Calculated properties

Crystal; Space group; System; Theory; E_f [eV atom⁻¹]
BeF4LiRb; P6_3; -; DFT-r2SCAN; -3.33
Br6Cs2GaY; Fm-3m; -; r2SCAN+rVV10; -1.82
BaCdLi4Te4; I-4m2; -; DFT-PBEsol; -1.00
Th2MgH6; I4/mmm; -; r2SCAN+rVV10; -0.45
MgCdBe2Te4; I-42m; -; r2SCAN+rVV10; -0.56
Ca4Pd3Si13; P4mm; -; DFT-r2SCAN; -0.40
Zr4RhSi4; C2/m; -; DFT-r2SCAN; -1.04
GaPtTi; P6_3/mmc; without spin polarization; DFT-r2SCAN; -0.89
Na3O3Sb; P-3; -; DFT-PBE; -1.45
Ac2MgO6Si; P6_3mc; -; DFT-r2SCAN; -3.38
PaSe2Cl; Pm; -; optB86b-vdW; -1.51
CTa2W; P6_3/mmc; -; DFT-PBE; -0.21